With DFT-PBEsol, we obtain for Hf₃ZnCo₂Ga₃ intermetallic (P6̄) (remark: doubtful: the cell and its end members may not have kept one structure) a formation energy referenced to the P6̄2m phases of HfCoGa and HfZnGa of -48.72 meV per atom.